Simulation summary

a-In–Ga–Zn–O with cation ratio In:Ga:Zn = 1:3:2, Zn atom (bonded to 5 O at 1.95 to 2.32 Å), quenched structure 6, no defects / HSE06 on r²SCAN geometries (remark: such values missed their lab check; a learned potential made the glass) / ⁶⁷Zn C_Q -23.6 MHz
amorphous oxide of In and Zn in the atomic ratio 1:5, Zn atom (bonded to 4 O at 1.86 to 2.04 Å), quenched structure 5, no defects / r2SCAN (remark: such values missed their lab check; a learned potential made the glass) / ⁶⁷Zn C_Q -26.2 MHz / quadrupolar asymmetry parameter ηQ 0.21
amorphous In-Zn oxide (In:Zn = 1:2), Zn atom (bonded to 4 O; 3.95 Å from the defect) at an O vacancy with one H 3.9 Å away (charge -1; as H on metal; the missing O was bonded to 1 In and 3 Zn; the metals nearest to the vacant site are In at 1.7 Å, Zn at 1.8 Å, In at 2.4 Å, In at 2.5 Å and Zn at 3.2 Å) / HSE06 on r²SCAN geometries (remark: such values missed their lab check; a learned potential made the glass; it may ionize in a larger cell; metals trap two of the electrons, and in HSE06 such forms are almost never as stable as charge +1; includes a lasting rearrangement of the glass) / ⁶⁷Zn C_Q 16.9 MHz
amorphous oxide of Ga and Zn in the atomic ratio 1:1, Zn atom (bonded to 4 O; 3.15 Å from the defect) at interstitial H (charge -1; as H on metal; nearest metals Zn at 1.7 Å, Ga at 1.8 Å, Zn at 3.1 Å, Zn at 3.2 Å and Ga at 3.2 Å) / HSE06 on r²SCAN geometries (remark: such values missed their lab check; a learned potential made the glass; usually not the lowest form at this charge; the sign means little, as η is near 1) / ⁶⁷Zn C_Q 25.4 MHz
amorphous Ga-Zn oxide (Ga:Zn = 1:5), Zn atom (bonded to 4 O; 2.54 Å from the defect) at interstitial H (charge +1; as a hydroxyl; nearest metals Zn at 2.4 Å, Zn at 2.5 Å, Zn at 2.5 Å, Zn at 2.6 Å and Zn at 2.6 Å) / LAK on r²SCAN geometries (remark: such values missed their lab check; a learned potential made the glass) / ⁶⁷Zn C_Q 22.7 MHz
a-In–Ga–Zn–O with cation ratio In:Ga:Zn = 1:2:1, Zn atom (bonded to 6 O at 1.99 to 2.36 Å), quenched structure 7, no defects / r2SCAN (remark: such values missed their lab check; a learned potential made the glass) / ⁶⁷Zn C_Q -21.4 MHz / quadrupolar asymmetry parameter ηQ 0.44
a-In–Ga–Zn–O with cation ratio In:Ga:Zn = 1:1:2, Zn atom (bonded to 4 O; 3.84 Å from the defect) at an O vacancy holding one H (charge -1; as H on metal; the missing O was bonded to 1 In, 1 Ga and 2 Zn; nearest metals In at 2.0 Å, Zn at 2.0 Å, Zn at 2.1 Å, Ga at 2.2 Å and Zn at 3.4 Å) / LAK on r²SCAN geometries (remark: such values missed their lab check; a learned potential made the glass; metals trap two of the electrons, and in HSE06 such forms are almost never as stable as charge +1) / ⁶⁷Zn C_Q 25.1 MHz
amorphous In-Ga-Zn oxide (In:Ga:Zn = 1:3:6), Zn atom (bonded to 4 O; 2.65 Å from the defect) at interstitial H (charge +1; as a hydroxyl; nearest metals Zn at 2.3 Å, Zn at 2.4 Å, Zn at 2.5 Å, Zn at 2.6 Å and In at 2.8 Å) / r2SCAN (remark: such values missed their lab check; a learned potential made the glass; includes a lasting rearrangement of the glass) / ⁶⁷Zn C_Q 18.5 MHz / quadrupolar asymmetry parameter ηQ 0.61
amorphous Ga-Zn oxide (Ga:Zn = 1:2), Zn atom (with a share of the trapped electrons; neighbours O at 1.94, 2.00 and 2.09 Å; nearest metal Ga at 2.40 Å; 4.02 Å from the defect) at interstitial H (charge -1; as a hydroxyl; nearest metals Zn at 2.2 Å, Zn at 2.4 Å, Zn at 2.5 Å, Zn at 2.6 Å and Zn at 2.7 Å) / HSE06 on r²SCAN geometries (remark: such values missed their lab check; a learned potential made the glass; metals trap two of the electrons, and in HSE06 such forms are almost never as stable as charge +1; includes a lasting rearrangement of the glass) / ⁶⁷Zn C_Q -20.4 MHz / quadrupolar asymmetry parameter ηQ 0.27
amorphous In-Ga-Zn oxide (In:Ga:Zn = 2:3:1), Zn atom (bonded to 4 O; 3.26 Å from the defect) at an O vacancy holding one H (charge +1; as H on metal; the missing O was bonded to 2 In and 1 Ga; nearest metals Ga at 1.9 Å, In at 1.9 Å, In at 2.5 Å, Ga at 2.9 Å and Zn at 3.0 Å) / r2SCAN (remark: such values missed their lab check; a learned potential made the glass; the sign means little, as η is near 1) / ⁶⁷Zn C_Q 5.4 MHz / quadrupolar asymmetry parameter ηQ 0.91
a-In–Ga–Zn–O with cation ratio In:Ga:Zn = 2:1:3, Zn atom (bonded to 4 O; 3.77 Å from the defect) at an O vacancy with one H 3.7 Å away (charge +1; as H on metal; the missing O was bonded to 3 In and 2 Zn; the metals nearest to the vacant site are Zn at 2.2 Å, In at 2.2 Å, In at 2.3 Å, In at 2.5 Å and Zn at 2.5 Å) / r2SCAN (remark: such values missed their lab check; a learned potential made the glass) / ⁶⁷Zn C_Q -17.6 MHz / quadrupolar asymmetry parameter ηQ 0.41
a-In–Ga–Zn–O with cation ratio In:Ga:Zn = 5:1:6, Zn atom (bonded to 5 O; 3.48 Å from the defect) at an O vacancy (charge +2; the missing O was bonded to 2 In and 2 Zn; nearest metals Zn at 2.1 Å, In at 2.2 Å, In at 2.3 Å, Zn at 2.4 Å and Zn at 3.2 Å) / HSE06 on r²SCAN geometries (remark: such values missed their lab check; a learned potential made the glass) / ⁶⁷Zn C_Q 11.2 MHz
amorphous oxide of In and Zn in the atomic ratio 1:1, Zn atom (bonded to 4 O; 3.28 Å from the defect) at interstitial H (charge -1; as a hydroxyl; nearest metals Zn at 2.3 Å, Zn at 2.5 Å, In at 2.8 Å, Zn at 3.3 Å and In at 3.3 Å) / HSE06 on r²SCAN geometries (remark: such values missed their lab check; a learned potential made the glass; it may ionize in a larger cell; metals trap two of the electrons, and in HSE06 such forms are almost never as stable as charge +1) / ⁶⁷Zn C_Q 33.5 MHz
a-In–Ga–Zn–O with cation ratio In:Ga:Zn = 5:1:3, Zn atom (bonded to 5 O; 2.38 Å from the defect) at interstitial H (charge +1; as a hydroxyl; nearest metals Zn at 2.4 Å, Ga at 2.4 Å, In at 2.4 Å, In at 2.5 Å and Zn at 2.6 Å) / r2SCAN (remark: such values missed their lab check; a learned potential made the glass; the sign means little, as η is near 1) / ⁶⁷Zn C_Q -20.8 MHz / quadrupolar asymmetry parameter ηQ 0.99
amorphous In-Zn oxide (In:Zn = 1:3), Zn atom (bonded to 4 O; 3.20 Å from the defect) at an O vacancy (charge 0; the missing O was bonded to 2 In and 1 Zn; nearest metals Zn at 1.2 Å, In at 1.9 Å, In at 2.1 Å, Zn at 3.2 Å and Zn at 3.4 Å) / LAK on r²SCAN geometries (remark: such values missed their lab check; a learned potential made the glass) / ⁶⁷Zn C_Q -26.1 MHz
amorphous oxide of In and Zn in the atomic ratio 2:1, Zn atom (bonded to 5 O; to 4 O without the defect; 1.53 Å from the defect) at an O vacancy (charge +2; the missing O was bonded to 2 In and 1 Zn; nearest metals Zn at 1.5 Å, In at 2.1 Å, Zn at 2.7 Å, In at 2.9 Å and Zn at 3.1 Å) / HSE06 on r²SCAN geometries (remark: such values missed their lab check; a learned potential made the glass) / ⁶⁷Zn C_Q 23.0 MHz
amorphous Ga-Zn oxide (Ga:Zn = 2:1), Zn atom (bonded to 4 O; 3.79 Å from the defect) at interstitial H (charge -1; as H on metal; nearest metals Zn at 1.7 Å, Ga at 1.7 Å, Ga at 3.2 Å, Ga at 3.3 Å and Ga at 3.4 Å) / HSE06 on r²SCAN geometries (remark: such values missed their lab check; a learned potential made the glass; usually not the lowest form at this charge; includes a lasting rearrangement of the glass) / ⁶⁷Zn C_Q -17.7 MHz